Computed values

compound & case & method & remark & ΔE‡ (from the adsorbed state) [eV] & transition-state energy relative to the separated reactants [eV] \\
\hline
amorphous HfO2 with 6.7 OH per nm², carrying the product of Mo(cht)(CO)3 → Mo(cht)(CO)2* + CO & reaction Mo(cht)(CO)2* + H2 → Mo(cht)(CO)2(H2) (which leaves the surface), 1.19 nm² cell & HSE06-D3(BJ)//r²SCAN+rVV10 & not checked against measurements; a higher saddle may lie on the way; one patch of a glass that a learned potential made; the precursor's own reaction is doubtful; the reference surface relaxed to a lower form; the surface rearranged as it relaxed & 0.75 & 0.62 \\